- YGa₂N₃ (space group P3m1), neutral yttrium-site vacancy, 24-atom cell, from the pure elements: PBE defect formation energy 4.54 eV
- Sb₄S₃SeTe₂, neutral tellurium on the antimony site (site 1 of 4) in a sheet, 20-atom cell, from the pure elements: MACE-MPA-0 (machine-learned potential) defect formation energy 0.78 eV